Simulation summary

Q: What does r²SCAN with a full core hole give for an O atom (neighbours Ga at 1.86 Å (which has 4 O), Zn at 1.91 Å (4 O), Zn at 2.10 Å (5 O), Ga at 2.29 Å (5 O); 2.37 Å from the defect) at an O vacancy (charge +2; the missing O was bonded to 2 In, 1 Ga and 1 Zn; nearest metals Ga at 2.2 Å, Zn at 2.4 Å, In at 2.4 Å, In at 3.0 Å and Zn at 3.4 Å) in InGaZnO4 in the amorphous phase (1 eV broadening, energies calibrated against the measured ZnO peak) (remark: not checked against measurements; a learned potential made the glass)?
A: The oxygen K-edge photoabsorption cross section at peak 1 of 3 is 1.16 Mb, the σ_abs at O K-edge peak 2 of 3 is 0.63 Mb and the O K-edge XANES peak cross-section (peak 3 of 3) is 0.67 Mb.